{"compound": "D0a MoNi3", "method": "DFT (PBEsol)", "DOS near EF (about ±0.2 eV) [states/eV per atom]": 0.797}
{"compound": "TiNb4C4", "space_group": "I4/m", "system": "-1% uniaxial strain along [110]", "method": "hybrid DFT (HSE06)", "DOS near EF (about ±0.2 eV) [states/eV per atom]": 0.329}
{"compound": "Fe2Pd3Ni3", "space_group": "#6", "system": "under biaxial strain of +1.5% in the (001) plane", "method": "LAK", "DOS near EF (about ±0.2 eV) [states/eV per atom]": 0.674, "electron spin polarization in an energy window around EF [%]": -62.54, "maximum atom-resolved spin moment [μ_B]": 3.117}
{"compound": "Au2CuSn4", "space_group": "#12", "system": "under biaxial strain of +4.5% in the (010) plane", "method": "OFR2", "DOS near EF (about ±0.2 eV) [states/eV per atom]": 0.389}
{"compound": "Na3Ga", "space_group": "#123", "method": "DFT (r2SCAN)", "DOS near EF (about ±0.2 eV) [states/eV per atom]": 0.479, "average Fermi velocity [10⁵ m/s]": 7.178}
{"compound": "TiNbV2N4", "space_group": "#123", "system": "(110)-plane biaxial strain: +2%, cell clamped out of plane", "method": "DFT (PBEsol)", "DOS near EF (about ±0.2 eV) [states/eV per atom]": 0.735, "elastic strain energy [meV/atom]": 17.01, "avg. in-plane stress (+ = tension) [GPa]": 14.22}
{"compound": "1T-MoS2", "system": "under 1 GPa", "method": "GFN1-xTB (tight binding)", "remark": "doubtful: it relaxed to a cell whose proportions differ from the given one's by over 8%", "DOS near EF (about ±0.2 eV) [states/eV per atom]": 0.573, "average Fermi velocity [10⁵ m/s]": 2.978}
{"compound": "Y2Pt4In3", "space_group": "#164", "method": "LDA (VWN)", "DOS near EF (about ±0.2 eV) [states/eV per atom]": 0.473}
{"compound": "BaCaSnBiO6", "space_group": "F-43m", "system": "at 12 GPa", "method": "DFT (LDA)", "DOS near EF (about ±0.2 eV) [states/eV per atom]": 0.099}
{"compound": "Cu5Sn", "space_group": "#155", "method": "SCAN", "DOS near EF (about ±0.2 eV) [states/eV per atom]": 0.273}
{"compound": "Ti2TaV3C4", "space_group": "P-3m1", "method": "r2SCAN+rVV10", "DOS near EF (about ±0.2 eV) [states/eV per atom]": 0.451, "electron spin polarization in an energy window around EF [%]": 19.63, "maximum atom-resolved spin moment [μ_B]": 0.842}
{"compound": "Ti5Ge2Si3", "space_group": "#10", "system": "under 4.5 GPa", "method": "LAK", "remark": "doubtful", "DOS near EF (about ±0.2 eV) [states/eV per atom]": 0.458}